PBEsol run on CoPtNiAl3 in P4mm, no. 99 finished: average volume per atom = 12.4 Å³/atom
r2SCAN run on TiMo2Pt2Al3 in P4mm, no. 99 finished: average volume per atom = 15.1 Å³/atom
HISS+SOC run on ordered MgLaAgSi0.5Ge1.5 in C2, no. 5 finished: average volume per atom = 21.1 Å³/atom
r²SCAN+SOC run on FrBiBr6 in R-3, no. 148 finished: average volume per atom = 37.5 Å³/atom